DFT results

When a (110) slab of ZnTe (zinc telluride) [F-43m, no. 216] is calculated with r²SCAN, the surface formation energy is 0.32 J m⁻². As measured, it has a surface energy of 0.56 J/m² ((110) face, fracture energy, fracture experiments).